Compound, Case, Method, Remark, Result
Al(CH3CH(CH2)CH3)F2 adsorbed on Al-terminated Ni2Al3(10-11), -, rev-vdW-DF2, -, change in zero-point energy upon adsorption 0 eV; work function change upon adsorption at one adsorbate per 1.21 nm² 0.08 eV; upper end of the adsorbate's harmonic vibrational spectrum 2999 cm⁻¹
hydroxylated β-Ga2O3(010) with 5.8 terminal and 5.8 bridging OH/nm², "reaction O-GaEt2* + O3 → O-GaEt(OOOEt)* (oxidant's insertion; following O-H* + GaEt3 → O-GaEt2* + C2H6; the grafted Ga is bonded to one O and one OH of the surface), 1.37 nm² surface cell", RPBE//r²SCAN+rVV10, not checked against measurements, reaction energy from separated reactants to product -2.41 eV
Ru(0001) surface with a (2×2) overlayer of O in hcp hollows at 0.25 ML coverage, "band of the bend of CH bonded to two C and Ru (mixed with the C-C stretch of CH bonded to two C and Ru; the 4th highest in wavenumber of 7 such; 6 modes per cell) at the reacting site after the step RuCp2 → Ru(C5H5)* + C5H5*, cell area 1.0 nm²", r²SCAN+rVV10, such values missed their lab check in r2SCAN+rVV10; the product may have lower forms, harmonic wavenumber of the lowest mode in the band 1009 cm⁻¹; harmonic vibrational frequency of the band's highest mode 1073 cm⁻¹
amorphous phase of Hf2Si2O5N2, "reaction Hf-O + HBr → Hf-Br + H-O of one molecule with one Hf-O bond, attack on Hf with 5 O and 1 N neighbours at one 2.01 Å bond selected for a low-lying transition state, the departing O having 1 Si and 2 Hf neighbours at 94° and 162° to the bond", PBE0-D3(BJ) on r²SCAN+rVV10 geometries, a learned potential made the glass, theoretical supercell bandgap at the Γ point prior to insertion of the molecule 5.32 eV